compound, space group, case, theory, remark, result
MnFe3, "Pm-3m, #221", -, HSE06, -, average DOS within approximately ±0.2 eV of the Fermi level 0.645 states/eV per atom; spin polarization ratio near the Fermi energy -66.66 %; max. atomic spin moment m_s 3.910 μB
MgCuAl, "I4mm, #107", -, r²SCAN, -, "average DOS within approximately ±0.2 eV of the Fermi level 0.296 states/eV per atom; average v_F 10.09 10⁵ m/s; polarization-averaged intraband plasma energy 7.649 eV; basal-plane Drude plasma energy ħω_p 7.412 eV; ħω_p,c 8.102 eV; directionally averaged resistivity–mean free path product 9.597 10⁻¹⁶ Ω m²"
AgRu2, "P63/mmc, #194", -, HSEsol, -, average DOS within approximately ±0.2 eV of the Fermi level 0.657 states/eV per atom
Ta2Hf2MoP5, P-6m2, on the lattice of Ta2Nb2MoP5, AM05, -, average DOS within approximately ±0.2 eV of the Fermi level 0.558 states/eV per atom
Nb4Ti3Mo2, "P-3m1, #164", -, LAK, -, average DOS within approximately ±0.2 eV of the Fermi level 1.284 states/eV per atom
TiCoAl, "I4mm, #107", "-1.5% uniaxial strain along [001], other dimensions held", HISS, -, average DOS within approximately ±0.2 eV of the Fermi level 0.521 states/eV per atom; average v_F 3.309 10⁵ m/s
RePt5, "Cmmm, #65", -, WC, -, average DOS within approximately ±0.2 eV of the Fermi level 1.075 states/eV per atom
Sc2GeTe, "P63/mmc, #194", "+3.6% uniaxial strain along [11-20], other dimensions held", HSE06, -, average DOS within approximately ±0.2 eV of the Fermi level 0.107 states/eV per atom; total energy per atom referenced to zero strain 11.19 meV atom⁻¹; stress along the uniaxial loading direction (positive for tension) 4.190 GPa
CaMgIn, "P4/nmm, #129", -, LDA, -, average DOS within approximately ±0.2 eV of the Fermi level 0.431 states/eV per atom
TaNb2, "Cmmm, #65", -, PBEsol, -, average DOS within approximately ±0.2 eV of the Fermi level 1.442 states/eV per atom; G_Hill 46.59 GPa; polycrystalline Young's modulus (Hill) 129.3 GPa; polarization-averaged intraband plasma energy 8.234 eV; directionally averaged resistivity–mean free path product 4.463 10⁻¹⁶ Ω m²; Poisson's ratio (Voigt–Reuss–Hill average) 0.387
Ta2NbW5, "P-4m2, #115", -, revTPSS, -, average DOS within approximately ±0.2 eV of the Fermi level 0.486 states/eV per atom
Ta3Pd, "Cmmm, #65", -, r²SCAN, -, average DOS within approximately ±0.2 eV of the Fermi level 0.942 states/eV per atom; average v_F 4.142 10⁵ m/s; G_Hill 57.68 GPa; polycrystalline Young's modulus (Hill) 158.5 GPa; Poisson's ratio (Voigt–Reuss–Hill average) 0.374; longitudinal sound velocity v_l (polycrystalline) 4.268 km/s
Pt2AgGa2, "P-3m1, #164", -, WC, -, average DOS within approximately ±0.2 eV of the Fermi level 0.341 states/eV per atom
Sc2HfN3, "P-3m1, #164", -, r²SCAN, -, average DOS within approximately ±0.2 eV of the Fermi level 0.172 states/eV per atom
ordered MgLaAuSi1.5Ge0.5, "C2, #5", -, PBEsol, -, average DOS within approximately ±0.2 eV of the Fermi level 0.417 states/eV per atom; G_Hill 45.42 GPa; polycrystalline Young's modulus (Hill) 116.8 GPa; Poisson's ratio (Voigt–Reuss–Hill average) 0.286; longitudinal sound velocity v_l (polycrystalline) 4.533 km/s; transverse wave speed c_T in a polycrystalline solid 2.480 km/s
NiAs-type SnCu, -, -1% biaxial strain in the (0001) plane, LDA, -, average DOS within approximately ±0.2 eV of the Fermi level 0.332 states/eV per atom; average v_F 11.55 10⁵ m/s
TaVSi2As2, P4mm, -, MS-PBEl, -, average DOS within approximately ±0.2 eV of the Fermi level 0.236 states/eV per atom
Ta2V2WCr, "P4mm, #99", -, HSE06, -, average DOS within approximately ±0.2 eV of the Fermi level 0.879 states/eV per atom
TiRu2Ni, "P4/mmm, #123", -, r²SCAN, -, average DOS within approximately ±0.2 eV of the Fermi level 0.925 states/eV per atom; average v_F 4.145 10⁵ m/s
W3Fe5, P4/mmm, at 4.5 GPa, PBEsol+SOC, -, average DOS within approximately ±0.2 eV of the Fermi level 0.802 states/eV per atom; max. atomic spin moment m_s 2.037 μB; largest absolute orbital contribution to an atom's magnetic moment 0.096 μB
Bi3Sb2Te, P-3m1, -, HSE06, -, average DOS within approximately ±0.2 eV of the Fermi level 0.524 states/eV per atom
Ta4Ru3Al, "P4/mmm, #123", -, LDA, -, average DOS within approximately ±0.2 eV of the Fermi level 0.963 states/eV per atom
Ta6GaSi, Pm-3, -, r²SCAN, -, average DOS within approximately ±0.2 eV of the Fermi level 1.168 states/eV per atom
rock-salt HfN, Fm-3m, +5.4% shear strain between [110] and [001], optB88-vdW, -, average DOS within approximately ±0.2 eV of the Fermi level 0.294 states/eV per atom; average v_F 10.81 10⁵ m/s; τ_shear 6.491 GPa
CeLiGe, "P63/mmc, #194", -, GAM, -, average DOS within approximately ±0.2 eV of the Fermi level 3.051 states/eV per atom; spin polarization ratio near the Fermi energy 83.92 %; max. atomic spin moment m_s 1.121 μB
Y4ZrCu, "P4/mmm, #123", on the lattice of Sc4ZrCu, HSE06, -, average DOS within approximately ±0.2 eV of the Fermi level 0.857 states/eV per atom
SrAu2Ga, "R-3m, #166", -, SOGGA11, -, average DOS within approximately ±0.2 eV of the Fermi level 0.414 states/eV per atom; average v_F 8.908 10⁵ m/s
Cu3Au-type Pt3Cd, -, on the lattice of Pt3In, LDA (VWN)+SOC, doubtful, average DOS within approximately ±0.2 eV of the Fermi level 0.921 states/eV per atom; average v_F 3.524 10⁵ m/s
orthorhombic PtSi, Pnma, -1% uniaxial strain along [001], r²SCAN, -, average DOS within approximately ±0.2 eV of the Fermi level 0.221 states/eV per atom; total energy per atom referenced to zero strain 0.973 meV atom⁻¹; stress along the uniaxial loading direction (positive for tension) -2.215 GPa
VPd2Au, P4/mmm, -, LAK, -, average DOS within approximately ±0.2 eV of the Fermi level 0.914 states/eV per atom; average v_F 3.818 10⁵ m/s
ordered TiIn0.5Ga0.5, "P4/mmm, #123", on the lattice of Ti2InAl, LAK, -, average DOS within approximately ±0.2 eV of the Fermi level 0.641 states/eV per atom; average v_F 3.765 10⁵ m/s
TiRu7, "Fm-3m, #225", -, BLYP, doubtful, average DOS within approximately ±0.2 eV of the Fermi level 1.223 states/eV per atom